Computed values

| compound | symmetry | case | theory | remark | result | experiment |
|---|---|---|---|---|---|---|
| PbCdSe2 | R3m | - | DFT (PBE) | without LO-TO splitting | top zone-centre optical mode 167 cm^-1 | - |
| Cd3HgTe4 | R3m | - | DFT (PBE) | doubtful: the gap is so narrow that the bands may be crossed or inverted | theoretical energy band gap 0.1 eV | Cd0.75Hg0.25Te (alloy, F-43m): optical gap = 1.15 eV (film, electrodeposited as x = 0.72, annealed at 300 C with Hg loss, optical absorption) |
| PbPN3 | Amm2 | - | MACE-MPA-0 (machine-learned potential) | - | minimum optical phonon frequency ω_min at the Γ point (imaginary modes negative) -91.92 cm^-1 | - |
| LuScTa2O8 | P2 | -2.25% isotropic strain within the (001) plane | DFT (PBEsol) | doubtful | harmonic average of the effective mass of holes over crystal directions 2.931 m_0 | - |